Li4SiCPN3 (Amm2) by vdW-DF-cx → effective mass of electrons 0.59 m0
alpha-MoSi2, Ga_Si center, 1 in 18 by PBE → energy of substitution 0.67 eV
LaAu, (110)-cut slab, about 10 Å thick, with Sc for the outermost La by PBEsol → work function Φ 3.49 eV
trigonal ordered AlAs0.5Sb0.5 (P3m1), (11-20) surface plane, 4.2 Å film by HSEsol → calculated Eg (direct) 2.455 eV